DFT results

Within r2SCAN shifted to the HSE06 gap, KIrF6 (R-3) is found to have a refractive index at 589 nm of 1.40.